r²SCAN+rVV10 run on AgPoBr₄ (Cccm) finished: interband part of Im ε(ω) at a photon energy of 0.5 eV = 2.9, interband part of Im ε(ω) at a photon energy of 0.75 eV = 1.4, interband part of Im ε(ω) at a photon energy of 1 eV = 3.2, interband part of Im ε(ω) at a photon energy of 1.25 eV = 4.7, interband part of Im ε(ω) at a photon energy of 1.5 eV = 2.8, interband part of Im ε(ω) at a photon energy of 2 eV = 1.2
DFT-r2SCAN run on ScTaRu (Cmcm), ruthenium-99 Mössbauer spectra finished: δ(Ru) relative to metallic Ru = -0.03 mm/s, nuclear quadrupole coupling constant of ruthenium = 0.07 mm/s, electric field gradient Vzz at Ru = 0.95 ×10²¹ V/m², ηQ(Ru) = 0.95
r²SCAN+U run on AcCo₂O₆ (C2/m) finished: computed bandgap = 1.0 eV
r²SCAN+rVV10 run on La₃Se₂S (P3̄m1) finished: interband part of Im ε(ω) at a photon energy of 0.5 eV = 19, interband part of Im ε(ω) at a photon energy of 0.75 eV = 7.3, interband part of Im ε(ω) at a photon energy of 1 eV = 3.9, interband part of Im ε(ω) at a photon energy of 1.25 eV = 2.5, interband part of Im ε(ω) at a photon energy of 1.5 eV = 2.3, interband part of Im ε(ω) at a photon energy of 2 eV = 2.0